Relaxed structures from a DFT study of Mn on Al's site at the As core of the 90° Shockley partial in AlAs (F-43m)

They can include metastable forms and reference structures, such as a clean host or a free molecule. Learned potentials proposed many of the starting structures, and made any amorphous part.

The defect in the dipole's cell (Al287As288Mn, net moment 6 μB), relaxed in r2SCAN:
576
Lattice="19.6482 -19.728 0.0167 22.0094 19.728 -0.0284 0 0 16.0645" pbc="T T T"
Al 22.735 -16.017 0.011
As 15.679 -13.558 0.011
Al 18.006 -12.734 0.01
As 10.989 -10.267 0.023
As 17.976 -10.271 0.008
Al 20.3 -9.45 0.006
As 20.329 -6.988 0.01
Al 22.649 -6.161 0.007
Al 29.558 -6.232 0.024
Al 8.613 -6.13 0.017
As 29.6 -3.754 0.007
As 8.522 -3.671 0.018
As 22.792 -3.696 0
Al 3.817 -2.864 0.009
Al 18.214 -2.874 0
As 18.576 -0.429 -0.004
Al 1.108 0.421 0.007
As 35.474 2.831 0.01
As 21.197 2.875 -0.006
Al 23.529 3.714 -0.008
Al 37.799 3.707 -0.014
Al 16.688 3.758 -0.004
As 30.651 6.12 0.04
As 16.752 6.197 0.004
As 23.637 6.174 -0.002
Al 19.05 7.003 -0.001
Al 25.966 6.99 0.005
Al 32.989 6.971 0.004
As 12.162 9.409 -0.004
As 19.068 9.453 0.004
As 26.001 9.455 0
Al 14.457 10.219 0.031
Al 21.368 10.283 -0.004
Al 28.328 10.279 0.012
As 21.328 12.744 -0.009
As 28.302 12.746 -0.006
Al 16.734 13.481 0.004
Al 23.633 13.569 -0.012
As 23.516 16.029 -0.025
Al 18.882 16.828 -0.024
As 3.453 -0.415 0.062
Al 7.933 0.422 0.05
Al 30.635 3.637 0.101
As 14.455 12.664 0.087
Al 31.915 -3.031 0.221
Al 13.99 0.621 0.228
As 32.476 -0.617 0.743
Al 11.632 0.618 1.395
As 34.778 -0.62 1.749
As 12.256 -3.583 1.865
As 28.848 -0.473 1.94
Al 24.375 0.428 1.932
As 10.97 2.942 1.924
As 16.98 -16.843 2.013
Al 19.293 -16.013 2.016
As 19.175 -13.556 2.015
As 26.068 -13.519 1.991
Al 14.477 -12.763 2.02
Al 21.487 -12.732 2.013
As 14.474 -10.28 2.015
As 21.453 -10.275 2.01
As 28.339 -10.269 1.994
Al 16.812 -9.451 2.018
Al 30.659 -9.521 2.008
Al 9.828 -9.404 2.035
Al 23.762 -9.446 2.008
As 30.645 -7.09 2.03
As 16.851 -6.98 2.023
As 23.788 -6.989 2.008
As 9.841 -6.91 2.023
Al 19.19 -6.163 2.018
Al 26.104 -6.188 1.997
Al 12.19 -6.071 1.956
As 5.033 -3.671 2.025
As 19.331 -3.698 2.019
As 26.196 -3.722 1.998
Al 35.146 -3.055 2.016
Al 21.674 -2.862 2.003
Al 28.506 -2.939 2.005
Al 14.697 -2.829 1.986
As 22.021 -0.41 1.986
Al 17.532 0.417 2.025
Al 39.325 0.432 1.968
As 4.23 2.874 1.999
As 17.766 2.872 2.005
As 24.695 2.879 1.991
Al 34.195 3.584 2.021
Al 20.073 3.707 2.005
Al 27.062 3.685 2.003
Al 6.489 3.766 1.964
Al 13.239 3.801 1.979
As 34.148 6.082 2.003
As 13.302 6.227 2.01
As 20.18 6.165 2.007
As 27.141 6.154 2.009
Al 8.716 7.023 1.957
Al 15.609 6.99 2.015
Al 22.489 7.001 2.006
As 15.618 9.43 2.032
As 29.514 9.449 2.022
As 22.524 9.463 2.005
Al 17.912 10.253 2.015
Al 24.84 10.291 2.006
As 17.883 12.706 2.02
As 24.814 12.756 1.999
Al 20.166 13.548 2.004
Al 27.133 13.592 2.004
As 20.041 16.008 1.986
Al 22.327 16.851 1.982
As 22 19.307 1.982
Al 32.936 -6.314 2.124
Al 7.358 -2.8 2.058
As 15.241 -0.424 2.063
Al 4.642 0.431 2.052
Al 29.486 6.963 2.051
As 7.025 -0.35 2.177
As 31.764 2.782 2.155
As 32.888 -3.874 2.263
Al 31.079 0.407 2.476
As 11.799 -0.397 3.706
Al 11.194 -2.776 3.933
As 38.119 -0.424 3.918
Al 27.703 0.414 3.896
Al 35.736 0.413 3.885
As 20.446 -16.849 4.023
Al 22.745 -16.016 4.026
As 15.678 -13.567 4.022
As 22.632 -13.563 4.021
Al 18.006 -12.74 4.021
Al 24.93 -12.734 4.015
As 10.99 -10.277 4.035
As 17.98 -10.278 4.02
As 24.887 -10.285 4.016
Al 20.304 -9.455 4.019
Al 27.194 -9.488 4.008
Al 13.315 -9.406 4.015
As 27.183 -7.05 4.014
As 20.342 -6.994 4.017
As 13.334 -6.915 3.995
Al 29.502 -6.342 4.024
Al 22.662 -6.164 4.014
Al 15.694 -6.127 4.026
Al 8.684 -6.017 4.034
As 29.487 -3.919 4.005
As 36.285 -3.775 4.047
As 15.8 -3.657 4.035
As 22.787 -3.703 4.01
As 8.713 -3.499 4.037
Al 3.796 -2.873 4.024
Al 18.186 -2.856 4.022
Al 25.109 -2.882 4.004
As 3.455 -0.419 4.019
As 25.399 -0.422 3.975
Al 1.129 0.426 3.999
Al 20.915 0.424 4.021
As 28.212 2.841 4.032
As 14.331 2.865 3.968
As 21.208 2.877 4.01
As 35.452 2.857 4.008
As 7.571 3.016 3.997
Al 16.63 3.692 4.007
Al 23.539 3.712 4.002
Al 37.795 3.699 3.986
Al 9.868 3.802 3.955
As 16.727 6.147 4.02
As 9.86 6.239 3.961
As 23.649 6.177 4.01
Al 12.16 7.021 4.009
Al 19.03 6.974 4.015
Al 25.977 7.005 4.013
Al 32.99 6.958 4.019
As 19.061 9.429 4.017
As 12.154 9.452 4.017
As 26.023 9.477 4.012
Al 14.468 10.208 4.046
Al 21.36 10.27 4.014
Al 28.353 10.319 4.021
As 21.327 12.73 4.009
As 28.361 12.807 4.008
Al 16.726 13.495 4.032
Al 23.628 13.56 4.005
As 23.502 16.019 3.992
Al 18.88 16.849 3.985
As 18.565 -0.411 4.071
Al 14.096 0.404 4.05
As 30.647 6.109 4.082
As 14.455 12.642 4.092
Al 30.621 3.625 4.151
Al 31.699 -3.053 4.269
Al 8.037 0.622 4.253
As 31.186 -0.629 4.803
Al 10.38 0.617 5.403
As 28.873 -0.62 5.778
As 34.806 -0.484 5.926
Al 39.302 0.421 5.936
As 10.98 2.945 5.941
As 16.959 -16.852 6.024
Al 19.28 -16.023 6.029
As 19.166 -13.564 6.032
As 26.067 -13.518 6.037
Al 14.512 -12.725 6.031
Al 21.481 -12.741 6.031
As 14.49 -10.254 6.019
As 21.445 -10.283 6.029
As 28.341 -10.269 6.02
Al 23.754 -9.456 6.024
Al 30.654 -9.5 6.044
Al 9.829 -9.408 6.042
Al 16.825 -9.442 6.026
As 30.643 -7.063 6.04
As 16.863 -6.978 6.02
As 23.773 -7.002 6.024
As 9.841 -6.914 6.039
Al 19.198 -6.162 6.021
Al 26.089 -6.217 6.032
Al 12.188 -6.07 6.024
As 26.157 -3.762 6.021
As 5.012 -3.699 6.023
As 19.337 -3.702 6.019
As 12.249 -3.579 6.025
Al 28.47 -3.045 6.01
Al 35.122 -2.952 6.038
Al 21.679 -2.866 6.019
Al 7.327 -2.82 6.029
As 22.029 -0.416 6.023
Al 24.353 0.439 6.002
As 4.223 2.881 6.023
As 17.746 2.866 6.02
As 24.678 2.889 6.017
Al 13.27 3.734 5.977
Al 20.064 3.696 6.016
Al 27.031 3.709 6.016
Al 6.492 3.766 6.032
As 13.296 6.176 5.999
As 20.174 6.157 6.023
As 27.131 6.173 6.027
As 34.196 6.159 6.026
Al 8.719 7.019 5.983
Al 15.598 6.974 6.028
Al 22.487 6.991 6.018
As 15.615 9.417 6.05
As 22.521 9.453 6.021
As 29.51 9.464 6.036
Al 17.912 10.237 6.025
Al 24.837 10.279 6.02
As 17.891 12.687 6.022
As 24.806 12.742 6.013
Al 20.167 13.553 6.013
Al 27.124 13.571 6.011
As 20.042 16.017 5.996
Al 22.329 16.858 5.998
As 22.009 19.317 5.972
Al 32.945 -6.307 6.112
Al 14.664 -2.806 6.064
As 6.781 -0.413 6.104
Al 4.494 0.426 6.058
Al 17.386 0.421 6.072
Al 34.274 3.693 6.051
Al 29.474 6.984 6.065
As 32.906 -3.863 6.199
As 14.996 -0.358 6.186
As 31.943 2.831 6.174
Al 32.59 0.447 6.493
As 10.231 -0.411 7.71
Al 10.845 -2.801 7.942
As 25.557 -0.417 7.95
Al 27.941 0.428 7.911
Al 35.96 0.393 7.888
As 20.437 -16.852 8.039
Al 22.735 -16.017 8.044
As 15.679 -13.559 8.042
As 22.635 -13.558 8.039
Al 18.006 -12.734 8.042
Al 24.924 -12.693 8.033
As 17.975 -10.271 8.039
As 24.901 -10.247 8.034
Al 20.3 -9.451 8.037
Al 13.324 -9.431 8.033
Al 27.215 -9.444 8.034
As 13.365 -6.956 8.011
As 20.329 -6.988 8.033
As 27.231 -6.993 8.04
Al 15.717 -6.153 8.033
Al 22.649 -6.162 8.029
Al 8.613 -6.13 8.05
As 36.28 -3.799 8.024
As 8.522 -3.67 8.05
As 15.85 -3.694 8.03
As 22.791 -3.696 8.028
Al 3.816 -2.864 8.041
Al 18.214 -2.874 8.034
Al 25.12 -2.869 8.028
As 18.575 -0.429 8.03
As 38.267 -0.434 7.974
Al 1.108 0.421 8.04
Al 20.9 0.423 8.017
As 35.473 2.83 8.042
As 7.63 2.886 8.013
As 21.197 2.875 8.027
As 28.242 2.869 8
As 14.394 3.017 8.018
Al 23.528 3.714 8.026
Al 37.798 3.707 8.017
Al 9.881 3.782 7.955
Al 16.688 3.758 8.03
As 9.855 6.218 7.986
As 16.752 6.197 8.039
As 23.637 6.173 8.031
Al 12.166 6.981 8.006
Al 19.05 7.003 8.033
Al 25.966 6.99 8.037
Al 32.988 6.97 8.037
As 12.163 9.407 8.013
As 19.068 9.453 8.039
As 26.001 9.455 8.033
Al 21.368 10.283 8.029
Al 28.328 10.279 8.045
As 21.328 12.744 8.025
As 28.302 12.746 8.027
Al 16.733 13.479 8.022
Al 23.633 13.568 8.021
As 23.516 16.029 8.008
Al 18.883 16.828 8.009
As 10.989 -10.268 8.055
Al 29.557 -6.229 8.055
As 29.598 -3.751 8.055
As 3.452 -0.415 8.094
Al 7.934 0.422 8.081
Al 30.635 3.634 8.132
As 30.651 6.118 8.071
Al 14.458 10.218 8.056
As 14.454 12.662 8.097
Al 31.914 -3.032 8.27
Al 13.99 0.621 8.262
As 32.474 -0.616 8.781
Al 11.632 0.62 9.427
As 34.778 -0.623 9.782
As 12.257 -3.583 9.898
As 16.978 -16.844 10.044
Al 19.291 -16.014 10.049
As 19.173 -13.558 10.047
As 26.068 -13.521 10.025
Al 21.484 -12.735 10.045
As 14.475 -10.28 10.047
As 21.448 -10.278 10.042
As 28.341 -10.264 10.037
Al 16.812 -9.451 10.049
Al 30.662 -9.5 10.023
Al 23.756 -9.446 10.045
As 30.67 -7.099 9.996
As 23.767 -6.99 10.028
Al 19.193 -6.164 10.047
Al 12.191 -6.07 9.989
As 26.198 -3.727 10.029
Al 35.14 -3.06 10.05
Al 21.676 -2.865 10.037
Al 14.697 -2.829 10.02
As 28.848 -0.462 9.966
As 22.023 -0.412 10.018
Al 24.379 0.425 9.967
Al 39.324 0.431 10
As 4.23 2.872 10.031
As 10.97 2.943 9.957
As 17.766 2.873 10.039
As 24.696 2.878 10.023
Al 20.073 3.707 10.039
Al 27.063 3.682 10.035
Al 6.489 3.765 9.996
Al 13.237 3.808 10.01
As 34.149 6.083 10.035
As 13.296 6.236 10.04
As 20.179 6.165 10.041
As 27.142 6.153 10.041
Al 8.714 7.033 9.992
Al 15.604 6.995 10.047
Al 22.488 7.001 10.04
As 22.523 9.463 10.039
Al 17.906 10.255 10.047
Al 24.839 10.29 10.04
As 17.872 12.708 10.049
As 24.813 12.756 10.033
Al 20.158 13.547 10.035
Al 27.132 13.591 10.037
As 20.04 16.007 10.019
Al 22.326 16.849 10.014
As 21.999 19.305 10.013
Al 14.478 -12.763 10.052
Al 9.828 -9.404 10.067
As 16.854 -6.981 10.053
As 9.841 -6.91 10.055
Al 32.926 -6.325 10.139
Al 26.085 -6.198 10.053
As 5.033 -3.671 10.058
As 19.332 -3.7 10.05
Al 28.509 -2.929 10.067
Al 7.357 -2.801 10.09
As 15.24 -0.423 10.098
Al 4.641 0.43 10.084
Al 17.531 0.418 10.059
Al 34.195 3.585 10.053
Al 29.487 6.962 10.083
As 15.612 9.434 10.065
As 29.515 9.448 10.054
As 7.026 -0.35 10.208
As 31.765 2.784 10.186
As 32.889 -3.882 10.302
Al 31.076 0.411 10.515
As 11.797 -0.396 11.74
As 38.118 -0.424 11.95
Al 27.709 0.413 11.932
Al 35.735 0.413 11.917
Al 24.921 -12.742 12.047
As 24.875 -10.303 12.048
Al 27.169 -9.465 12.04
Al 13.316 -9.406 12.047
As 27.127 -7.058 12.046
As 20.338 -6.996 12.05
As 13.337 -6.914 12.028
Al 22.659 -6.169 12.047
As 29.48 -3.923 12.024
As 22.789 -3.706 12.042
Al 25.115 -2.888 12.036
Al 11.193 -2.776 11.966
As 25.405 -0.425 12.008
Al 1.128 0.423 12.031
As 14.327 2.872 12
As 21.209 2.875 12.043
As 35.451 2.857 12.04
As 7.572 3.016 12.029
Al 16.628 3.696 12.04
Al 23.541 3.71 12.035
Al 37.793 3.699 12.018
Al 9.868 3.807 11.987
As 9.859 6.243 11.993
As 23.65 6.175 12.042
Al 12.155 7.039 12.04
Al 19.027 6.976 12.047
Al 25.979 7.002 12.046
As 19.055 9.431 12.05
As 12.142 9.466 12.048
As 26.023 9.475 12.044
Al 21.355 10.27 12.047
As 21.32 12.73 12.041
As 28.361 12.807 12.04
Al 23.623 13.559 12.037
As 23.501 16.018 12.025
Al 18.877 16.848 12.017
As 20.442 -16.854 12.055
Al 22.741 -16.022 12.058
As 15.677 -13.567 12.055
As 22.625 -13.572 12.053
Al 18.004 -12.741 12.054
As 10.991 -10.276 12.067
As 17.978 -10.279 12.052
Al 20.302 -9.457 12.051
Mn 29.507 -6.397 12.059
Al 15.697 -6.128 12.058
Al 8.684 -6.018 12.066
As 36.283 -3.774 12.08
As 15.802 -3.658 12.068
As 8.713 -3.499 12.069
Al 3.795 -2.874 12.056
Al 18.189 -2.858 12.054
As 3.455 -0.42 12.051
As 18.567 -0.413 12.103
Al 14.093 0.409 12.083
Al 20.918 0.421 12.053
As 28.214 2.842 12.065
As 30.648 6.111 12.114
As 16.723 6.151 12.052
Al 32.99 6.959 12.051
Al 14.456 10.217 12.078
Al 28.354 10.318 12.053
As 14.442 12.649 12.123
Al 16.712 13.494 12.064
Al 30.622 3.626 12.184
Al 31.668 -3.055 12.296
Al 8.035 0.623 12.284
As 31.19 -0.619 12.841
Al 10.381 0.618 13.438
As 28.879 -0.614 13.818
As 28.342 -10.261 14.042
Al 26.071 -6.227 14.041
Al 28.477 -3.047 14.006
As 34.806 -0.482 13.959
Al 24.357 0.437 14.033
Al 39.301 0.42 13.967
As 10.979 2.948 13.972
Al 13.268 3.743 14.01
Al 20.064 3.697 14.047
As 13.29 6.187 14.033
Al 8.717 7.03 14.012
Al 22.486 6.991 14.049
As 24.804 12.741 14.044
Al 20.159 13.552 14.046
Al 27.123 13.57 14.042
As 20.04 16.016 14.029
Al 22.327 16.856 14.031
As 22.008 19.315 14.005
As 16.958 -16.853 14.057
Al 19.278 -16.024 14.062
As 19.164 -13.566 14.065
As 26.067 -13.52 14.068
Al 14.513 -12.723 14.063
Al 21.478 -12.743 14.063
As 14.491 -10.253 14.052
As 21.44 -10.286 14.062
Al 23.748 -9.456 14.051
Al 30.657 -9.477 14.091
Al 9.829 -9.408 14.075
Al 16.826 -9.442 14.059
As 30.672 -7.072 14.137
As 16.866 -6.978 14.054
As 23.753 -7.004 14.07
As 9.841 -6.914 14.071
Al 19.202 -6.163 14.057
Al 12.189 -6.07 14.056
As 26.161 -3.768 14.054
As 5.012 -3.699 14.056
As 19.34 -3.704 14.052
As 12.249 -3.579 14.057
Al 35.113 -2.952 14.067
Al 21.682 -2.869 14.051
Al 7.328 -2.821 14.061
Al 14.665 -2.805 14.095
As 6.783 -0.413 14.137
As 22.032 -0.419 14.056
Al 4.495 0.426 14.089
Al 17.387 0.421 14.102
As 4.223 2.88 14.055
As 17.745 2.866 14.051
As 24.68 2.888 14.05
Al 27.034 3.706 14.05
Al 34.275 3.698 14.084
Al 6.492 3.765 14.064
As 20.174 6.158 14.053
As 27.132 6.171 14.06
As 34.198 6.163 14.058
Al 15.593 6.98 14.061
Al 29.475 6.984 14.097
As 15.608 9.423 14.083
As 22.52 9.453 14.052
As 29.51 9.464 14.068
Al 17.906 10.239 14.059
Al 24.836 10.278 14.051
As 17.88 12.689 14.058
Al 32.94 -6.315 14.164
As 32.901 -3.866 14.22
As 14.996 -0.357 14.216
As 31.945 2.842 14.209
Al 32.591 0.459 14.522
As 10.229 -0.412 15.743
Al 27.947 0.424 15.942
Al 35.961 0.395 15.918
Al 27.215 -9.445 16.049
As 13.365 -6.956 16.043
Al 25.122 -2.868 16.048
Al 10.845 -2.801 15.974
As 25.56 -0.416 15.984
As 38.268 -0.434 16.007
Al 20.9 0.423 16.046
As 7.63 2.886 16.046
As 28.243 2.867 16.039
As 14.394 3.017 16.048
Al 9.881 3.783 15.987
As 9.855 6.219 16.015
As 20.437 -16.852 16.071
As 22.635 -13.558 16.07
Al 24.924 -12.693 16.062
As 24.901 -10.247 16.062
Al 13.324 -9.431 16.065
As 27.232 -6.994 16.059
Al 15.717 -6.153 16.065
As 36.278 -3.798 16.054
As 15.85 -3.695 16.061
Al 12.166 6.982 16.05
